Computed values

Calculations on barium orthogermanate in Pnma, no. 62 with r2SCANh yield a computed electronic band gap of 5.89 eV.
With DFT (r2SCAN), we obtain for Sn3Ge in Pna2_1, no. 33 a computed electronic band gap of 0.00 eV.
Calculations on Ba3ScBi3 in C2/m with r2SCANh yield a computed electronic band gap of 1.41 eV.
With hybrid DFT (HSE06), we obtain for Hf3As4 in I-43d, no. 220 a computed electronic band gap of 0.00 eV.